Calculations on a two-dimensional structure of ClINi (biaxial strain ε∥ = +0.5%) with vdW-DF2 yield a max. atomic spin moment ms of 1.386 μB, a strain energy Es of 0.366 meV per atom and a mean normal membrane stress (tension positive) of 0.245 N/m. With DFT (PBEsol), we obtain for RuNiGeSi (P21) (-1% uniaxial strain along [010]) a strain energy Es of 0.839 meV per atom and a uniaxial tensile stress (negative in compression) of -2.118 GPa.